compound & space group & functional & volume [Å^3/atom] \\
\hline
trigonal Ba$_2$SrBi$_2$ intermetallic & P$\bar{3}$m1, trigonal & r2SCAN+rVV10 & 44.2 \\
rhombohedral BiMgO$_3$ (bismuth magnesium oxide) & R$\bar{3}$, rhombohedral & DFT (r2SCAN) & 13.5 \\
LaPd6Al4 & P-6m2 & DFT (r2SCAN) & 16.6 \\
monoclinic ErTmO$_2$Se & P2$_1$/m, monoclinic & DFT (r2SCAN) & 17.7 \\
V2Pt3 & I4/mmm & DFT (r2SCAN) & 14.4 \\
CaYRh2 & P4/mmm & DFT (r2SCAN) & 19.9 \\
monoclinic Rb$_2$Li$_2$PaSe$_4$ (rubidium lithium protactinium selenide) & C2/m, monoclinic & r2SCAN+rVV10 & 27.6 \\
cubic Sc$_2$RhGa intermetallic & Fm$\bar{3}$m, cubic & DFT (r2SCAN) & 17.7 \\
monoclinic CaLaAuTe$_3$ (calcium lanthanum gold telluride) & C2/m, monoclinic & r2SCAN+rVV10 & 31.6 \\
orthorhombic FrLiNd$_2$O$_4$ (francium lithium neodymium oxide) & Cmcm, orthorhombic & DFT (r2SCAN) & 17.2 \\
tetragonal ordered ScIn$_{0.8}$Al$_{0.2}$ & P4/mmm, tetragonal & DFT (r2SCAN) & 21.7 \\
AuSnAs & C2 & r2SCAN+rVV10 & 24.4 \\
Tl2AgBr2Cl2 & Pmm2 & r2SCAN+rVV10 & 31.9 \\
tetragonal CrSnVO$_6$ (chromium tin vanadium oxide) & P4$_2$nm, tetragonal & r2SCAN+U & 10.5 \\
triclinic K$_6$CuSi$_2$O$_8$ & P$\bar{1}$, triclinic & DFT (r2SCAN) & 16.9 \\
Ta2CoAu & P4mm & DFT (r2SCAN) & 15.9 \\
monoclinic Rb$_2$ErTmSe$_4$ (rubidium erbium thulium selenide) & P2/m, monoclinic & r2SCAN+rVV10 & 29.3 \\
monoclinic Ba$_2$Y(BO$_3$)$_2$Cl & P2$_1$/m, monoclinic & DFT (r2SCAN) & 16.0 \\
tetragonal Sr$_2$CaAu$_4$Zn$_3$ intermetallic & P$\bar{4}$m2, tetragonal & DFT (r2SCAN) & 23.1 \\
MgTiCu4 & P4/mmm & DFT (r2SCAN) & 13.5 \\
CoIr3 & C2/m & DFT (r2SCAN) & 13.5 \\
monoclinic Mg$_2$RhAu$_3$ intermetallic & Pm, monoclinic & DFT (r2SCAN) & 16.7 \\
tetragonal Cs$_2$CuFeBr$_6$ (cesium copper iron bromide) & I4/mmm, tetragonal & r2SCAN+U+rVV10 & 28.9 \\
monoclinic CuBrCl$_4$ & C2/c, monoclinic & r2SCAN+rVV10 & 27.9 \\
tetragonal AgAu$_5$Zn$_8$ intermetallic & I$\bar{4}$, tetragonal & DFT (r2SCAN) & 16.4 \\
tetragonal Tl$_2$PbBr$_2$F$_2$ & I4/mmm, tetragonal & r2SCAN+rVV10 & 27.0 \\
tetragonal Mn$_4$SiSb$_2$ & I4/mcm, tetragonal & DFT (r2SCAN) & 17.6 \\
orthorhombic USe2Br & Cmcm, #63 & r2SCAN+rVV10 & 26.7 \\
cubic MgCu$_4$Al intermetallic & F$\bar{4}$3m, cubic & DFT (r2SCAN) & 13.3 \\
tetragonal YbRuRhGe$_2$ (ytterbium ruthenium rhodium germanide) & I$\bar{4}$m2, tetragonal & DFT (r2SCAN) & 17.6 \\
monoclinic ZnMnGe$_2$O$_6$ & P2$_1$/c, monoclinic & r2SCAN+U & 12.2 \\
orthorhombic SrCa$_2$Pd intermetallic & Cmcm, orthorhombic & DFT (r2SCAN) & 34.0 \\